At the DFT (PBEsol) level, AlIn2P2Sb(11-20) (space group P-3m1) (d_slab = 5.7 Å) (remark: doubtful) shows a density of states within about 0.2 eV of the Fermi level of 0.405 states/eV per atom. According to vdW-DF-cx, ordered TiSe0.5S0.5 (space group P-6m2) has a density of states within about 0.2 eV of the Fermi level of 0.530 states/eV per atom and a mean Fermi velocity of 2.546 10⁵ m/s. According to DFT-LDA, the (10-10) surface of PdNi (space group P-3m1) (4.6 Å film) has a density of states within about 0.2 eV of the Fermi level of 1.955 states/eV per atom, a spin polarisation near the Fermi level of -70.46 % and a largest spin moment on one atom of 0.815 μB. At the WC level, a slab model of the (110) surface of K-Hg compound KHg2 (about 9 Å thick, with silver in place of the outermost mercury) (remark: doubtful) shows a density of states within about 0.2 eV of the Fermi level of 0.413 states/eV per atom. At the DFT (PBE) level, the (010) facet of Fe-Co-Pt compound Fe2CoPt (space group Immm) (d_slab = 8.5 Å) shows a density of states within about 0.2 eV of the Fermi level of 1.015 states/eV per atom, a spin polarisation near the Fermi level of -68.11 % and a largest spin moment on one atom of 2.955 μB. According to rev-vdW-DF2, δ-tungsten mononitride has a density of states within about 0.2 eV of the Fermi level of 0.500 states/eV per atom and a mean Fermi velocity of 7.179 10⁵ m/s. At the DFT (PBEsol) level, TiVMnCo (space group P4mm) shows a density of states within about 0.2 eV of the Fermi level of 0.876 states/eV per atom, a mean Fermi velocity of 2.302 10⁵ m/s, a spin polarisation near the Fermi level of 43.71 % and a largest spin moment on one atom of 0.717 μB. According to DFT-LDA, a 2D form of 1T-cobalt ditelluride (2 layers thick) has a density of states within about 0.2 eV of the Fermi level of 0.612 states/eV per atom. According to DFT (PBEsol), a slab model of the (100) surface of Ni-Mn-Ga compound Ni2MnGa (film thickness ca. 8 Å, Miller indices {110} in the underlying tetragonal lattice, W substitution at the outermost Mn positions) has a density of states within about 0.2 eV of the Fermi level of 0.912 states/eV per atom, a spin polarisation near the Fermi level of 5.77 % and a largest spin moment on one atom of 3.008 μB. According to DFT (PBE), the (11-20) surface of TiTaC2 (space group R-3m) (7.8 Å film) has a density of states within about 0.2 eV of the Fermi level of 0.365 states/eV per atom. At the DFT (PBE) level, NiAs-type chromium monoantimonide(10-10) (space group P6_3/mmc) (d_slab = 10.4 Å) shows a density of states within about 0.2 eV of the Fermi level of 0.448 states/eV per atom, a spin polarisation near the Fermi level of 49.01 % and a largest spin moment on one atom of 3.090 μB. According to DFT (PBEsol), the (100) facet of CCOC (Ca2CuO2Cl2) (space group I4/mmm) (d_slab = 7.7 Å) has a density of states within about 0.2 eV of the Fermi level of 0.313 states/eV per atom. At the r²SCAN+rVV10 level, the (010) facet of Ru-Co-Ni-Al compound Ru2CoNi3Al6 (space group Cmmm) (d_slab = 18.7 Å) shows a density of states within about 0.2 eV of the Fermi level of 0.385 states/eV per atom. According to revPBE, the (0001) facet of Zr3N2 (zirconium nitride) (space group R-3c) (d_slab = 10.4 Å) has a density of states within about 0.2 eV of the Fermi level of 0.739 states/eV per atom. At the DFT (PBEsol) level, Ru4Co3 (space group R-3m) shows a density of states within about 0.2 eV of the Fermi level of 1.388 states/eV per atom, a spin polarisation near the Fermi level of -2.65 % and a largest spin moment on one atom of 0.918 μB. At the DFT (PBEsol) level, the (001) surface of δ′-Ti2N (space group I41/amd) (13.2 Å film) shows a density of states within about 0.2 eV of the Fermi level of 0.583 states/eV per atom. At the DFT (PBE) level, the (100) facet of Ba4BiSb (barium bismuth antimonide) (space group I4mm) (d_slab = 10.7 Å) shows a density of states within about 0.2 eV of the Fermi level of 0.657 states/eV per atom. At the DFT (PBE) level, Zr3CN2 (space group Immm) shows a density of states within about 0.2 eV of the Fermi level of 0.286 states/eV per atom. According to DFT (PBE), the (11-20) facet of HfNbCrN3 (hafnium niobium chromium nitride) (space group P3m1) (d_slab = 4.8 Å) (remark: doubtful) has a density of states within about 0.2 eV of the Fermi level of 0.609 states/eV per atom. According to RPBE, a 2D form of vanadium oxymonochloride (VOCl) (space group Pmmn) (layer number N = 1) has a density of states within about 0.2 eV of the Fermi level of 0.766 states/eV per atom, a spin polarisation near the Fermi level of 100 % and a largest spin moment on one atom of 1.511 μB. According to DFT (PBEsol), the (100) facet of Fe-Ni compound Fe3Ni2 (space group C2/m) (d_slab = 5.7 Å) has a density of states within about 0.2 eV of the Fermi level of 1.118 states/eV per atom, a spin polarisation near the Fermi level of -58.59 % and a largest spin moment on one atom of 2.622 μB. At the r2SCAN meta-GGA level, a slab model of the (100) surface of Pd2PtCo3O6 (palladium platinum cobalt oxide) (roughly 13 angstroms thick, using the ordered phase's crystallographic axes, outermost oxygen atoms replaced by sulfur) shows a density of states within about 0.2 eV of the Fermi level of 0.227 states/eV per atom. According to r2SCAN meta-GGA, the (110) facet of Ni-Ru compound NiRu (space group P4/mmm) (d_slab = 9.0 Å) has a density of states within about 0.2 eV of the Fermi level of 1.425 states/eV per atom. At the DFT (PBE) level, a slab model of the (100) surface of ordered W0.5Mo0.5Si2 (film thickness ca. 8 Å, Miller indices {001} in the underlying tetragonal lattice, Al substitution at the outermost Si positions) shows a density of states within about 0.2 eV of the Fermi level of 0.772 states/eV per atom. According to DFT (PBE), the (11-20) facet of La3ScGe3 (lanthanum scandium germanide) (space group P-6m2) (d_slab = 4.7 Å) has a density of states within about 0.2 eV of the Fermi level of 0.756 states/eV per atom. At the DFT (PBE) level, the (001) facet of MnFeGe2 (manganese iron germanide) (space group P2_1) (d_slab = 14.1 Å) shows a density of states within about 0.2 eV of the Fermi level of 0.640 states/eV per atom, a spin polarisation near the Fermi level of -41.35 % and a largest spin moment on one atom of 2.474 μB. At the rev-vdW-DF2 level, hexagonal Pd2Ge(10-10) (space group P-62m) (d_slab = 17.3 Å) shows a density of states within about 0.2 eV of the Fermi level of 0.259 states/eV per atom. According to DFT (PBEsol), pyrite-type rhodium ditelluride(001) (d_slab = 6.4 Å) has a density of states within about 0.2 eV of the Fermi level of 0.883 states/eV per atom. At the DFT (PBEsol) level, the (100) facet of Hf-Au-Zn compound Hf4AuZn (space group C2/m) (d_slab = 17.0 Å) shows a density of states within about 0.2 eV of the Fermi level of 1.138 states/eV per atom. At the r2SCAN meta-GGA level, eta-Ni3Ti(0001) (d_slab = 14.4 Å) (remark: doubtful) shows a density of states within about 0.2 eV of the Fermi level of 0.358 states/eV per atom. At the DFT (PBEsol) level, the (100) surface of Cu2NCl (space group C2) (7.1 Å film) shows a density of states within about 0.2 eV of the Fermi level of 0.444 states/eV per atom. According to revPBE, the (001) facet of V2NbTa2C5 (vanadium niobium tantalum carbide) (space group Immm) (d_slab = 15.3 Å) has a density of states within about 0.2 eV of the Fermi level of 0.529 states/eV per atom.